Computed values

Formula	Space group	Case	Functional	Average DOS within approximately ±0.2 eV of the Fermi level [states/eV per atom]
NiAgCu6	P2/m, no. 10	at 5 GPa	r2SCAN+rVV10	0.337